Simulation summary

| compound | system | theory | remark | shortest Ir–Ir bond length [angstrom] | Ir-Ir bond length (max) [angstrom] | Ir–Si bond length to the adsorbate [angstrom] |
|---|---|---|---|---|---|---|
| clean (111) surface of iridium | surface Ir atom (bonded to 9 Ir, and to Si of the adsorbate; 0.1 Å above the adsorbate-free surface's top heavy atom) beside intact adsorbed SiH3, at a coverage of 0.98/nm² | r2SCAN+rVV10 | at best metastable, as a reacted form is lower | 2.72 | 2.74 | 2.38 |